DFT results

With optB88-vdW//rev-vdW-DF2, we obtain for the reaction RhHCl2* + H* → RhCl2* + H2* on Al/Rh-terminated RhAl(110) (remark: this method puts whole depositions too far uphill) a reaction energy (each species adsorbed separately) of 0.17 eV. With transition-state theory on r2SCAN+rVV10, we obtain for the reaction [C4H9S]* + MoOF4 → F* + [C4H9S]MoOF3* at a full inhibitor layer of butanethiol (bound by BuSH → C4H9S* + ½ H2; 5.6 per nm²) on clean (100) surface of TiN (1.78 nm² slab cell, gas phase at 10 Pa) (remark: not checked against measurements; from a constrained structure, not a true saddle; in the adsorbed product the ligand only bridges to the surface; its electronic state is in doubt; other bonds change too; the adsorbed precursor is ionized, so this holds only at about one per cell; the product can fall back, so it assumes a further step that takes 1 s; the reference layer relaxed to a lower form; the top may be a constrained point on the way into the layer; with estimated vibrations) a log10 of the net rate per site in s⁻¹, ignoring competing reactions (250 °C) of -6.0, a log10 of the net rate per site in s⁻¹, ignoring competing reactions (400 °C) of -4.6 and a log10 of the net rate per site in s⁻¹, ignoring competing reactions (550 °C) of -4.3.